HSE06 predicts that a vacancy of Si next to interstitial O in 4H-SiC [P63mc] (4H polytype, charge +1, spin 1/2, on the hexagonal site of Si, about Cs symmetry, nucleus: Si with 4 C at 1.87 to 1.90 Å, 4.57 Å from the atom with the most spin, mean of 2 alike) (remark: a lower, rearranged state exists; the isotropic part lacks core polarization) has a ²⁹Si principal hyperfine coupling constant (smallest in magnitude) of -7.99 MHz, a middle principal silicon-29 HFC value by magnitude of -8.17 MHz and a largest-magnitude principal value of the ²⁹Si hyperfine tensor of -11.9 MHz.
HSE06 gives a Nb interstitial in Si (charge 0, spin 1/2, about C3v symmetry, nucleus: Si with 4 Si at 2.33 to 2.35 Å, 4.53 Å from the atom with the most spin, mean of 3 alike) (remark: sensitive to the k-mesh; the isotropic part lacks core polarization) a ²⁹Si principal hyperfine coupling constant (smallest in magnitude) of -12.1 MHz, a middle principal silicon-29 HFC value by magnitude of -12.1 MHz and a largest-magnitude principal value of the ²⁹Si hyperfine tensor of -13.6 MHz.